First-principles data

Within rev-vdW-DF2, the band of the umbrella of CH3 bonded to Si (mixed with the Si-C stretch of CH3 bonded to Si; 8 modes per cell) on α-cristobalite SiO2(101) with 4.9 Si-CH3 per nm² (1.6 nm² cell) (remark: such values missed their lab check in r2SCAN+rVV10) is found to have a harmonic vibrational frequency (intensity-weighted average) of 1251 cm^-1.